{"formula": "trigonal KSiBO4", "sg": "No. 149", "xc": "DFT-r2SCAN", "formation energy from the elements [eV per atom]": -2.70}
{"formula": "rhombohedral TiBeLa2O6", "sg": "No. 148", "xc": "DFT-r2SCAN", "D_calc [g cm⁻³]": 6.48, "energy of cohesion [eV per atom]": 6.75}